First-principles data

When the reaction O-HfBr3* + NH3 → O-HfBr2(NH2)* + HBr (co-reactant's ligand exchange; following O-H* + HfBr4 → O-HfBr3* + HBr; the grafted Hf is bonded to one O and one OH of the surface) on α-cristobalite SiO2(101) surface with a single-silanol density of 4.9 nm⁻² (1.63 nm² slab cell) is calculated with r2SCAN+rVV10 (remark: this method missed its lab check on barriers), the Ea from the adsorbed state is 1.88 eV, the transition-state energy relative to the separated reactants is 0.64 eV, the reverse barrier height with respect to the products in their adsorbed state is 0.26 eV and the Ea,overall incl. desorption (largest energy increase from any state to a later one) is 2.17 eV.
We ran r2SCAN+rVV10 on the reaction N-H* + AlMe3 → N-AlMe2* + CH4 (AlMe3 = trimethylaluminium) on a-Si3N4 with 4.3 NH2/nm² and 4.3 NH/nm² (lateral cell area: 1.16 nm²) (remark: one patch of a glass that a learned potential made; the slab has a lower form) and found that its dTS(H–C) of the bond formed in the reaction is 1.42 Å, its dTS(Al–N) of the bond formed in the reaction is 1.86 Å, its dTS(N–H) of the bond cleaved in the reaction is 1.32 Å, its dTS(Al–C) of the bond cleaved in the reaction is 2.18 Å, its lower bound on the imaginary frequency of the transition state is 1101 cm⁻¹ and its ZPE correction to the transition-state energy, relative to the separated reactants is 0.00 eV.
We ran ωB97M-V//PBE0-D3(BJ) on the gas-phase reaction Co(acac)(CO)2 + H2 → CoH(CO)2 + Hacac (acac: acetylacetonato) (remark: not checked against measurements; the saddle lies below the separated products; a ground state's spin is unsure; oxidative addition wasn't searched) and found that its enthalpy of activation at 298 K (one step, relative to separated reactants) is 105.9 kJ mol⁻¹, its activation Gibbs energy ΔG‡ at 298 K and 1 bar for a single step, with separated reactants as the zero of energy is 138 kJ mol⁻¹, its activation Gibbs energy ΔG‡ at 500 K and 1 bar for a single step, with separated reactants as the zero of energy is 161 kJ mol⁻¹ and its activation Gibbs energy ΔG‡ at 700 K and 1 bar for a single step, with separated reactants as the zero of energy is 186 kJ mol⁻¹.
When interstitial helium atom at an I₂-type stacking fault on (0001) in Zr (P63/mmc) is calculated with PBEsol on r2SCAN geometries (remark: not checked against measurements), the E_seg at the most favorable fault site, negative for attraction to the fault is -0.200 eV.
When Co (P63/mmc) (uniaxial tension along [2-1-10] superimposed on a constant hydrostatic pressure of 8 GPa, other stress components relaxed, stress and strain relative to the hydrostatic state) is calculated with DFT (PBEsol), the [0001] lateral strain at a longitudinal tensile strain of 1% is -0.2 %, the [0001] lateral strain at a longitudinal tensile strain of 2.5% is -0.4 %, the [0001] lateral strain at a longitudinal tensile strain of 5% is -0.9 %, the [0001] lateral strain at a longitudinal tensile strain of 6.2% is -1.1 %, the [0001] lateral strain at a longitudinal tensile strain of 7.5% is -1.4 % and the [0001] lateral strain at a longitudinal tensile strain of 8.4% is -1.6 %.
We ran PBEsol on r2SCAN geometries on shear displacement of 1/2[1-10] across the (111) slip plane in Si (Fd-3m) (cut through the narrowly spaced double layer, i.e. the glide set) (remark: not checked against measurements) and found that its unstable stacking fault energy γ_usf with in-plane relaxation also allowed is 1747 mJ/m².
When octafluorocyclobutane adsorbed on bare anatase TiO2(101) (not dissociated, surface concentration 0.86E14 cm-2) is calculated with r2SCAN+rVV10, the total Bader charge summed over the adsorbate atoms, net of nuclear charge is -0.01 e and the ΔE_vac on adsorption is -0.20 eV.
When polar orthorhombic (Pca21) ZrO2 with La on 6.25% of the cation sites and compensating vacancies on 1.56% of the O sites (coherently strained (001) film, -3% biaxial, disorder represented by one Zr30La2O63 quasirandom cell, single ferroelectric domain, 1-axis long, 3-axis parallel to the fluorite-referenced polarization) is calculated with r2SCAN+rVV10, the clamped-ion elastic modulus C33 is 427 GPa.
We ran HSE06 (partly with r2SCAN force constants) + T-matrix and Boltzmann transport on substitutional Si on the Zn site in wurtzite ZnO (P63mc) (N_defect = 1e20 cm^-3, charge state +2, free-carrier scattering omitted) (remark: the same calculation in r2SCAN missed its lab check on dopants that give free carriers; the defect's scattering is probably a little low) and found that its κL (⊥ c, 300 K) is 37.9 W m⁻¹ K⁻¹ and its c-axis lattice thermal conductivity κL at room temperature is 38.1 W m⁻¹ K⁻¹.
When the reaction HfCp(NMe2)3 → Hf(C5H5)(NMe2)2* + NMe2* (HfCp(NMe2)3 = (cyclopentadienyl)tris(dimethylamido)hafnium) on amorphous MoO3 with an OH density of 4.1 nm⁻², as a model of native Mo oxide (lateral cell area: 1.46 nm²) is calculated with rev-vdW-DF2//r2SCAN+rVV10 (remark: not checked against measurements; one patch of a glass that a learned potential made), the reaction energy to the adsorbed products relative to the separated reactants (annealed surface) is -1.77 eV.
We ran RPBE-D3//r2SCAN+rVV10 on ZnEt2 adsorbed on amorphous Al2O3 with 7.2 OH per nm² (coverage 0.45 per nm², reacted: split into ZnC2H5 (on O) and C2H5 (on Al), 1 Zn-C bond opened) (remark: not checked against measurements; one small patch, and a learned potential made the glass; the surface is metastable, as it has a lower form; other products may be lower) and found that its adsorption energy of the reacted state relative to the gas-phase molecule (negative if exothermic) is -1.17 eV.
When the etch step (*Si)2GeF2 + F2(g) → (*Si)GeF3 + *SiF (F2 breaking the Ge-Si back bond; once the site has reacted with 1 F2) on Si0.5Ge0.5(100) (2×1) reconstruction with one F on each atom of the dimers (site with one Ge atom initially bonded to two F (1.72, 1.77 Å) and two Si (2.39, 2.40 Å), 1.22 nm² surface cell) is calculated with r2SCAN+rVV10 (remark: one random arrangement of the alloy), the Ge-F distance of the newly formed bond in the product is 1.76 Å and the Si-F distance of the newly formed bond in the product is 1.65 Å.
We ran ωB97M(2) with measured sublimation enthalpies and rev-vdW-DF2's formation energy of the solid on the reaction RuCp2(g) + 1/3 Si3H8(g) → RuSi(s) + 2 CpH(g) + 1/3 H2(g) (remark: the same calculation in ωB97M-V missed its lab check) and found that its ΔHr at 298 K is -0.63 eV.
When substitutional Re on the Sc site in ScAl7N8 (Cm) (chemically ordered alloy) is calculated with DD-RSH-CAM, the dNN(Re–N) at q = +1 is 1.90 Å, the off-center displacement of Re (charge state +1) is 0.21 Å, the dNN(Re–N) at q = 0 is 1.98 Å, the off-center displacement of Re (charge state 0) is 0.34 Å, the dNN(Re–N) at q = -1 is 2.10 Å and the off-center displacement of Re (charge state -1) is 0.20 Å.
When the Nb atom at the Σ3 twist boundary on the (110) plane of bcc Mo (area per solute atom of 0.84 nm²) is calculated with RPBE (remark: the same calculation in r2SCAN missed its lab check), the impurity segregation energy from substitutional solution in bulk molybdenum, energetically most favourable site (negative if bound) is 0.05 eV.
We ran PBEsol ΔSCF on r2SCAN+rVV10 geometries on a surface Ga atom (bonded to 4 N, and to Mo of the adsorbate; 1.2 Å below the adsorbate-free surface's top heavy atom) beside the adsorbed product of the step MoO2Cl2 → MoO2Cl* + Cl* on bare GaN(10-10) (coverage 1.01 per nm²) (remark: its lab check passed, but had no case like this; the product may have lower forms) and found that its Ga 2p3/2 binding energy shift relative to the substrate peak is 0.49 eV.